Simulation summary

compound, space group, system, theory, remark, result
hexagonal La₂O₃, -, "Cu substituting for La, charge +1, spin 1/2, about C1 symmetry", DD-PBE0 on HSE06 geometries, "a lower, rearranged state exists", net spin magnetization summed over all Cu sites 0.00 electrons; net spin magnetization summed over all La sites -0.01 electrons; net spin magnetization summed over all O sites 1.01 electrons
wurtzite OZn, "P6₃mc, No. 186", "Si substituting for Zn neighboring Cu substituting for Zn, charge +2, spin 1/2, about C1 symmetry", HSE06 hybrid DFT, -, net spin magnetization summed over all Cu sites 0.77 electrons; net spin magnetization summed over all O sites 0.22 electrons; net spin magnetization summed over all Si sites 0.00 electrons; net spin magnetization summed over all Zn sites 0.01 electrons
alpha-quartz SiO2, P3221, "Zr on Si's site next to interstitial Cu, charge +2, spin 1/2, about C1 symmetry", HSE06 hybrid DFT, -, net spin magnetization summed over all Cu sites 0.78 electrons; net spin magnetization summed over all O sites 0.22 electrons; net spin magnetization summed over all Si sites 0.00 electrons; net spin magnetization summed over all Zr sites 0.00 electrons
monoclinic HfO₂, "P2₁/c, No. 14", "Cu interstitial neighboring Mg substituting for Hf, charge 0, spin 1/2, about C1 symmetry", HSE06 hybrid DFT, -, net spin magnetization summed over all Cu sites 0.66 electrons; net spin magnetization summed over all Hf sites 0.00 electrons; net spin magnetization summed over all Mg sites 0.00 electrons; net spin magnetization summed over all O sites 0.34 electrons
rutile GeO₂, "P4₂/mnm, No. 136", "Cu substituting for Ge, charge +1, spin 2, about C2v symmetry", PBEsol on HSE06 geometries, not a gapped ground state in this method, net spin magnetization summed over all Cu sites 0.99 electrons; net spin magnetization summed over all Ge sites -0.03 electrons; net spin magnetization summed over all O sites 3.04 electrons